P63/mmc BaAgP(10-10) on Fm-3m BaS(100); r2SCAN+rVV10; work of interfacial separation 0.664 J/m2; shortest distance across the interface 2.48 Å; interfacial dipole 0.863 eV
WN (0001) with a Pt (111) overlayer; r2SCAN+rVV10; work of interfacial separation 7.14 J/m2; shortest distance across the interface 2.67 Å; work function difference (Pt minus WN) 0.478 eV
monoclinic Al2O3 (100) on top of KAuO2 (010); r2SCAN+rVV10 with HSE06 band edges; valence band step from KAuO2 to Al2O3 -3.34 eV; conduction band step from KAuO2 to Al2O3 0.398 eV
Fm-3m BaS(100) on P63/mmc MoTe2(0001); r2SCAN+rVV10 with HSE06 band edges; valence band step from MoTe2 to BaS -0.0249 eV; conduction band step from MoTe2 to BaS 1.83 eV